Simulation summary

Measurements on Si3N4 (β, P63/m) find a refractive index of 2.05 (at 589 nm, least principal value, depends strongly on additives or impurities). With HSE06+BSE, we obtain for beta-Si3N4 (P63/m) (-2.25% uniaxial strain along [11-20]) an index of refraction at 589 nm (excitons included) of 2.142.